crystal & symmetry & theory & density of states within about 0.2 eV of the Fermi energy [states/eV per atom] & Fermi velocity averaged over the Fermi surface [10⁵ m/s] \\
\hline
NbRh$_3$ & #221 & LDA & 0.553 & 5.379 \\